Simulation summary

MACE-MPA-0 (machine-learned potential) run on Bi2TeO6 (space group Cmce), -1% axial strain in the [010] direction finished: E(ε) − E(0) = 0.434 meV/atom, uniaxial stress (tension positive) = -0.952 GPa
AM05 run on AgAlS2 (space group P3m1), -1% uniaxial strain along [11-20] finished: E(ε) − E(0) = 0.637 meV/atom, uniaxial stress (tension positive) = -1.101 GPa
rev-vdW-DF2 run on TiPt2Al intermetallic (space group P4/mmm), -3% equibiaxial strain in (001) (remark: doubtful) finished: E(ε) − E(0) = 17.77 meV/atom
MACE-MPA-0 (machine-learned potential) run on TaNb11 (space group Immm), -0.5% biaxial strain in the (010) plane finished: E(ε) − E(0) = 0.570 meV/atom, direction-averaged in-plane stress σ_ip (positive for tension) = -1.043 GPa
DFT-PBEsol run on Ag6GeSO8 (space group I41/amd), -0.5% equibiaxial strain in (001) finished: E(ε) − E(0) = 0.252 meV/atom, direction-averaged in-plane stress σ_ip (positive for tension) = -0.442 GPa
r2SCAN+D3(BJ) run on SnPt2S2Se4 (space group P3m1), +2.4% axial strain in the [1-100] direction finished: E(ε) − E(0) = 4.815 meV/atom, uniaxial stress (tension positive) = 3.004 GPa
DFT-PBEsol run on SrMoO3 (space group Imma), +0.75% uniaxial strain along [001] finished: E(ε) − E(0) = 0.424 meV/atom, uniaxial stress (tension positive) = 1.425 GPa
DFT-PBEsol run on calcium europium iron silicide CaEuFe4Si4 (space group Cmmm), (010) plane strained biaxially by -3%, remaining dimensions unchanged (remark: doubtful) finished: E(ε) − E(0) = 25.69 meV/atom
DFT (r2SCAN) run on In2Ga3P4As (space group Cm), uniaxial [100] strain of +2%, laterally clamped finished: E(ε) − E(0) = 4.058 meV/atom, uniaxial stress (tension positive) = 2.905 GPa
DFT (r2SCAN) run on cobalt nickel silicide CoNiSi2 (space group P21), (010) plane strained biaxially by +3.6%, remaining dimensions unchanged finished: E(ε) − E(0) = 39.79 meV/atom, direction-averaged in-plane stress σ_ip (positive for tension) = 15.13 GPa
DFT (r2SCAN) run on B20 CrGe, -1.5% axial strain in the [111] direction (remark: doubtful) finished: E(ε) − E(0) = 1.843 meV/atom, uniaxial stress (tension positive) = -2.701 GPa
EAM (force field) run on FeCu2 intermetallic (space group Fmmm), +0.75% equibiaxial strain in (001) (remark: not the ground state) finished: E(ε) − E(0) = 0.360 meV/atom, direction-averaged in-plane stress σ_ip (positive for tension) = 0.597 GPa